DFT results

| compound | symmetry | system | functional | remark | result |
|---|---|---|---|---|---|
| As2CuO7Sc | C2, monoclinic | mobile electrons | HSE06 with spin–orbit coupling | - | thermopower S with 1e+18 carriers/cm³ at 900 K -538 uV/K; thermopower S with 1e+19 carriers/cm³ at 900 K -341 uV/K; thermopower S with 1e+20 carriers/cm³ at 900 K -159 uV/K |
| Ba3O8Ti2V | P-3m1, trigonal | - | r²SCAN+U and HSE06 | has imaginary modes | electronic part of the relative permittivity (ε_el) 4.04; index of refraction 2.01; Δn 0.066; sub-bandgap reflectance 0.113; high-frequency polarizability α_∞ 26.2 Å³ per formula unit; wavenumber of the highest-lying longitudinal polar phonon 898 cm⁻¹ |
| Sb2O(SO4)(TeO3) | P-1 | electrons | HSE06 with spin–orbit coupling | - | thermopower S with 1e+18 carriers/cm³ at 600 K -712 uV/K; thermopower S with 1e+19 carriers/cm³ at 600 K -514 uV/K; thermopower S with 1e+20 carriers/cm³ at 600 K -316 uV/K; thermopower S with 1e+21 carriers/cm³ at 600 K -121 uV/K |
| O7Sc3Ta | C2221, orthorhombic | free holes | r²SCAN with spin–orbit coupling | - | thermopower S with 1e+18 carriers/cm³ at 900 K 788 uV/K; thermopower S with 1e+19 carriers/cm³ at 900 K 589 uV/K; thermopower S with 1e+20 carriers/cm³ at 900 K 391 uV/K; thermopower S with 1e+21 carriers/cm³ at 900 K 197 uV/K |